1. Ge hop along O–C_Si–O at Si(110)/SiO2 (model A, site 12, C at the Si⁴⁺ position, θ(Si–O–Si) = 131°, 129°) at strain ε = +4.0%: PET-MAD (a learned potential) energy difference for the hop (final minus initial) 0.09 eV, diffusion barrier 1.68 eV